{"formula": "Co4BeGaSi2", "sg": "P4/mmm, No. 123", "xc": "r²SCAN", "density [g/cm³]": 7.50, "E_coh per atom [eV per atom]": 4.72, "Fermi-level density of states [per eV per atom]": 0.229}
{"formula": "Ag2ZrBr6", "sg": "R-3, No. 148", "xc": "r2SCAN+D4", "density [g/cm³]": 5.00, "ΔE vs. competing phases [meV per atom]": 7}
{"formula": "Li2AuAl", "sg": "F-43m, No. 216", "xc": "r²SCAN", "density [g/cm³]": 6.73, "ΔE vs. competing phases [meV per atom]": -43, "E_coh per atom [eV per atom]": 3.07, "Fermi-level density of states [per eV per atom]": 0.29}
{"formula": "GaNbTe", "sg": "P4/nmm, No. 129", "xc": "r²SCAN", "density [g/cm³]": 7.44, "ΔE vs. competing phases [meV per atom]": 101, "E_coh per atom [eV per atom]": 4.24, "Fermi-level density of states [per eV per atom]": 0.38}
{"formula": "Cs2TlAs5S9", "sg": "P1, No. 1", "xc": "r²SCAN", "density [g/cm³]": 3.55, "ΔE vs. competing phases [meV per atom]": 66, "E_coh per atom [eV per atom]": 3.06}
{"formula": "Cu4Zn3Ge", "sg": "Im-3m, No. 229", "xc": "r²SCAN", "density [g/cm³]": 8.50, "E_coh per atom [eV per atom]": 3.00, "Fermi-level density of states [per eV per atom]": 0.215}
{"formula": "Y3Pd2Pt4In3", "sg": "P-3m1", "xc": "GGA-PBEsol", "density [g/cm³]": 11.80, "Fermi-level density of states [per eV per atom]": 0.47}
{"formula": "Mg2Hg", "sg": "Pnma, No. 62", "xc": "r²SCAN", "density [g/cm³]": 6.60, "ΔE vs. competing phases [meV per atom]": -12, "E_coh per atom [eV per atom]": 1.52, "Fermi-level density of states [per eV per atom]": 0.34}
{"formula": "MgGaCl3", "sg": "Pnma, No. 62", "xc": "r²SCAN", "density [g/cm³]": 2.72, "E_coh per atom [eV per atom]": 3.29}
{"formula": "CaGaGeH", "sg": "P3m1, No. 156", "xc": "GGA-PBE", "density [g/cm³]": 4.25, "ΔE vs. competing phases [meV per atom]": -10, "E_coh per atom [eV per atom]": 3.06}
{"formula": "NiNbTe2", "sg": "Pmna, No. 53", "xc": "r2SCAN+rVV10", "density [g/cm³]": 7.42, "ΔE vs. competing phases [meV per atom]": -35, "E_coh per atom [eV per atom]": 4.67, "Fermi-level density of states [per eV per atom]": 0.49}
{"formula": "LaVO4", "sg": "P21/c", "xc": "r2SCAN+rVV10", "density [g/cm³]": 5.11, "ΔE vs. competing phases [meV per atom]": -168, "E_coh per atom [eV per atom]": 6.74}